DFT results

| Compound | Space group | Method | Result | experiment |
|---|---|---|---|---|
| Ag1 S2 Sc1 | C2 | r2SCAN | shear modulus μ 26 GPa; Young's modulus 69 GPa | - |
| B1 O4 P1 | C222₁ | r2SCAN | theoretical density 2.86 g/cm3; energy above the lowest-energy combination of other phases 16 meV atom⁻¹; energy of cohesion 5.95 eV per atom | B1 O4 P1 (tetragonal, I-4): density = 2.804 g/cm³ (X-ray density, grown by chemical transport) |
| Fe1 Te2 Tl1 | I4̄m2 | r2SCAN+rVV10 | cell volume per atom 30.3 Å³ per atom | - |
| Co1 Ni4 Pt1 | Cmmm | r2SCAN | E_form -0.05 eV per atom | - |